First-principles data

orthorhombic Sn2AgCo in Pmn21, No. 31, (0 1 0) face, 6.9-Å-thick slab | WC | work function φ: 4.3 eV
ε-InAu3, (1 0 0) face, 7.1-Å-thick slab | DFT (r2SCAN) | work function φ: 4.8 eV